DFT results

1. Cr₂AlC(0001) deposited on Pd₅B₂(100): r2SCAN+rVV10 work of separation (WoS) 4.43 J m⁻², shortest interfacial contact distance 2.48 Å, V_CPD -0.38 eV
2. P2/c ScNbO4(010) on R-3c IrF3(10-11): r2SCAN+rVV10 work of separation (WoS) 0.95 J m⁻², shortest interfacial contact distance 1.93 Å, interface dipole potential -1.66 eV
3. C2/c SrSiO3(10-1) on P-3m1 BaMg2Bi2(0001): r2SCAN+rVV10 work of separation (WoS) 0.67 J m⁻², shortest interfacial contact distance 1.94 Å, interface dipole potential -0.73 eV
4. 2L-HfSiTe: r2SCAN+rVV10 (remark: this method failed a lab check: work of separation) reversible work of separation per unit interface area 0.438 J m⁻²
5. monoclinic MoTe₂(001) deposited on K₂Se₃(100): r2SCAN+rVV10 (remark: this method failed a lab check: work of separation) work of separation (WoS) 0.22 J m⁻²
6. ScPd₃(110) deposited on MoO₃(100): r2SCAN+rVV10 (remark: this method failed a lab check: work of separation) work of separation (WoS) 2.00 J m⁻²
7. V(100) deposited on Ag₂SiS₃(001): r2SCAN+rVV10 (remark: this method failed a lab check: work of separation) work of separation (WoS) 2.88 J m⁻²
8. LaMg(100) deposited on CaTe(100): r2SCAN+rVV10 (remark: this method failed a lab check: work of separation) work of separation (WoS) 0.81 J m⁻²
9. Pnnm PtGe2(110) on R-3m PtCoO2(01-12): r2SCAN+rVV10 work of separation (WoS) 1.60 J m⁻², shortest interfacial contact distance 1.96 Å, V_CPD -0.50 eV
10. TiSi₂(010) (Fddd) deposited on Cr₅B₃(101): r2SCAN+rVV10 work of separation (WoS) 4.19 J m⁻², shortest interfacial contact distance 1.92 Å, V_CPD -0.34 eV
11. InGaSb₂(001) [zincblende (100)] deposited on AgScO₂(011̄2): r2SCAN+rVV10 work of separation (WoS) 0.81 J m⁻², shortest interfacial contact distance 1.93 Å, interface dipole potential 0.97 eV
12. TiTc(110) deposited on FeP₂(010): r2SCAN+rVV10 (remark: this method failed a lab check: work of separation) work of separation (WoS) 3.76 J m⁻²
13. Ba₂BiSbO₆(112̄0) deposited on TiPtGe(110): r2SCAN+rVV10 work of separation (WoS) 2.62 J m⁻², shortest interfacial contact distance 1.82 Å, interface dipole potential -0.25 eV
14. TiSi₂(010) (Fddd) deposited on Cr₃C₂(001): r2SCAN+rVV10 work of separation (WoS) 3.93 J m⁻², shortest interfacial contact distance 1.98 Å, V_CPD -0.58 eV
15. La₂Hf₂O₇(110) deposited on ThO₂(110): r2SCAN+rVV10 work of separation (WoS) 1.65 J m⁻², shortest interfacial contact distance 2.08 Å, interface dipole potential 0.64 eV
16. MgTiO₃(0001) with an Ag(111) overlayer: r2SCAN+rVV10 (remark: this method failed a lab check: a work of adhesion's change between two substrates) interfacial cleavage energy 0.72 J m⁻², adhesion work (no more than twice the surface energy of the metal) 0.72 J m⁻², θc 115 deg
17. Li(110) deposited on KO(111): r2SCAN+rVV10 (remark: this method failed a lab check: work of separation) work of separation (WoS) 0.16 J m⁻²
18. Pbam Bi2Al4O9(100) on Cmcm SnSe(010): r2SCAN+rVV10 work of separation (WoS) 0.20 J m⁻², shortest interfacial contact distance 3.38 Å, interface dipole potential 0.06 eV
19. MnGa(001) deposited on Y₃Ge₅(001): r2SCAN+rVV10 work of separation (WoS) 3.35 J m⁻², shortest interfacial contact distance 2.53 Å
20. RbCl(100) deposited on HfSiO₄(110): r2SCAN+rVV10 work of separation (WoS) 0.31 J m⁻², shortest interfacial contact distance 2.64 Å, interface dipole potential -1.72 eV
21. Pm-3m FeRh(111) on P63/mmc Zr(0001): r2SCAN+rVV10 work of separation (WoS) 4.78 J m⁻², shortest interfacial contact distance 2.36 Å, V_CPD 0.26 eV
22. TiRu(110) deposited on Rh(110): r2SCAN+rVV10 work of separation (WoS) 5.04 J m⁻², shortest interfacial contact distance 2.39 Å, V_CPD 0.02 eV
23. Nb₅Se₄(100) deposited on AlGaAs₂(100) [zincblende (110)]: r2SCAN+rVV10 (remark: this method failed a lab check: work of separation) work of separation (WoS) 0.41 J m⁻²
24. CuSe₂(010) deposited on Cr₂AlC(0001): r2SCAN+rVV10 work of separation (WoS) 3.35 J m⁻², shortest interfacial contact distance 2.35 Å, V_CPD 0.39 eV